Calculated properties

Crystal	Space group	Case	Method	Remark	Result	experiment
germanium-III	-	-	Tersoff (force field)	-	G$_{H}$ 22.03 GPa; polycrystalline Young's modulus (Hill) 54.13 GPa; elastic constant C$_{11}$ 87.91 GPa; elastic constant C$_{12}$ 36.91 GPa; elastic constant C$_{13}$ 16.67 GPa; elastic constant C$_{33}$ 31.51 GPa	Ge (Fd-3m): shear modulus 54.6 GPa, Young's modulus 128 GPa
TaNb$_{2}$C$_{3}$	P$\bar{3}$m1, #164	+1.6% equibiaxial strain in (0001)	LAK	-	theoretical band-gap energy 0.0 eV	-
ZrS$_{2}$ (zirconium disulfide)	P6$_{3}$mc, #186	-	r2SCAN+D3(BJ)	-	volume 23 Å³/atom	-
MoPt2-type VNi$_{2}$	-	ε_[100] = -2%, uniaxial	PET-OMAD-S (machine-learned potential)	without LO-TO splitting	highest Γ-point phonon frequency 285 cm-1	-
CuHfN$_{2}$	P3m1, #156	ε_[0001] = -1.5%, uniaxial	PBE	doubtful	σ$_{uniaxial}$ (tensile > 0) -4.273 GPa	-
Au$_{3}$Ag$_{2}$Sn	C2/m, #12	-1% equibiaxial strain in (001)	r2SCAN	-	DOS near E$_{F}$ (about ±0.2 eV) 0.221 states/eV per atom; strain-induced change in total energy 2.187 meV per atom; mean in-plane normal stress in the tension-positive convention -2.034 GPa	-
CaGaN	P4/nmm	+0.8% biaxial strain in the (001) plane	PBEsol	-	ε$_{zz}$ (z normal to the (001) plane) -0.291 %	-
Na$_{3}$LiBrCl$_{3}$	Ima2, #46	-	SevenNet-l3i5+D3(BJ) (machine-learned potential)	-	formation energy per atom -1.8 eV per atom	-